Simulation summary

PBEsol gives lattice diffusion of Cu in Ir (remark: the same calculation in r2SCAN missed its lab check) a diffusion activation energy Q, including any defect formation of 4.36 eV.

PBEsol gives Al diffusion along the Σ19 (116)[1-10] symmetric tilt grain boundary in bcc Mo (remark: the same calculation in r2SCAN missed its lab check) a Q = E_f + E_m along [1-10] (E_f = 0 if no defect must form) of 1.46 eV.

RPBE predicts that zinc diffusion along the (11-21)[1-100] symmetric tilt grain boundary in hexagonal close-packed ruthenium (remark: the same calculation in r2SCAN missed its lab check) has a Q = E_f + E_m along [1-100] (E_f = 0 if no defect must form) of 2.99 eV, a Q = E_f + E_m along [11-2-6] (E_f = 0 if no defect must form) of 2.99 eV, a change in diffusion activation energy from bulk to boundary (direction of lowest activation energy) of -1.42 eV and a segregation-corrected activation energy difference, Q_gb + E_seg − Q_bulk (easiest direction) of -1.97 eV.

r2SCAN predicts that lattice diffusion of S in Rh (remark: this method missed its lab check) has a diffusion activation energy Q, including any defect formation of 2.17 eV.